| crystal | symmetry | case | theory | on-site force constant along the stiffest axis (all other atoms fixed) [eV/Å²] | middle eigenvalue of the on-site force-constant matrix with all other atoms held fixed [eV/Å²] | lowest eigenvalue of the single-atom Hessian (all other atoms frozen) [eV/Å²] |
|---|---|---|---|---|---|---|
| wurtzite aluminium nitride | P6_3mc, no. 186 | silicon-carbon pair (Si(Al)–C(N)), charge 0, Cs symmetry, atom: the defect's C, with 1 Si and 3 Al as neighbours | r²SCAN | 32.3 | 23.5 | 21.9 |
| alpha-Al2O3 | R-3c | C on O's site next to Hf on Al's site, charge 0, C1 symmetry, atom: the defect's C, with 3 Al and 1 Hf as neighbours | r²SCAN | 34.2 | 26.4 | 14.8 |